compound	symmetry	method	computed band gap [eV]
GeCl2	P-3m1	DFT-LDA	2.09